DFT results

Q: What does hybrid DFT (HSE06) give for monoclinic La2GaSi3 [C2, no. 5]?
A: The calculated energy band gap is 0.00 eV.

Task: estimate the HSEsol result for rhombohedral BaAu3 [R-3m, no. 166].
Answer: N(E) within ~0.2 eV of EF 0.248 states/eV per atom

Task: estimate the DFT (r2SCAN) result for orthorhombic HgSnAsSb [I212121, no. 24] (fixed CdSnAsSb cell).
Answer: N(E) within ~0.2 eV of EF 0.049 states/eV per atom

Task: estimate the DFT-LDA result for Rh4Au [I4/m].
Answer: N(E) within ~0.4 eV of EF 1.512 states/eV per atom

Task: estimate the hybrid DFT (HSE06) result for tetragonal RbCoSe2 [I-4m2, no. 119].
Answer: lowest optical phonon frequency at Γ (imaginary shown as negative) 70.42 cm^-1

Task: estimate the rVV10 result for trigonal Mo2CrS2Se4 [P3m1, no. 156] ((0001)-plane biaxial strain: -3%) (remark: not the ground state; doubtful).
Answer: strain energy per atom 23.87 meV atom⁻¹ and average in-plane normal stress (+ tensile, − compressive) -6.653 GPa

Task: estimate the GW (G₀W₀@r2SCAN) result for monoclinic K2Na2SnO4 [C2/m, no. 12] (fixed K2Na2PbO4 cell).
Answer: calculated minimum direct band gap 2.773 eV

Q: What does DFT (PBEsol) give for tetragonal ordered Cd0.75Zn0.25Se [I-42m, no. 121]?
A: The maximum zone-centre vibrational frequency of the computational cell is 206.2 cm^-1.

Task: estimate the MACE-MPA-0 (machine-learned potential) result for GaAl2As2Sb [Pm].
Answer: bulk modulus B 64 GPa

Q: What does WC give for tetragonal ZnRh3 [I4/mmm, no. 139]?
A: The N(E) within ~0.2 eV of EF is 0.731 states/eV per atom and the mean Fermi velocity ⟨vF⟩ is 3.382 10⁵ m/s.

Task: estimate the DFT-LDA result for trigonal NbPtS3Se [P3m1, no. 156] (remark: doubtful: it includes the strain energy of another functional's geometry).
Answer: formation energy from the elements -0.56 eV per atom

Q: What does r2SCAN+D3(BJ) give for trigonal ordered In0.375Ga0.625Se0.625S0.375 [P3m1, no. 156] ((0001)-plane biaxial strain: +0.75%)?
A: The strain energy per atom is 0.992 meV atom⁻¹ and the average in-plane normal stress (+ tensile, − compressive) is 0.832 GPa.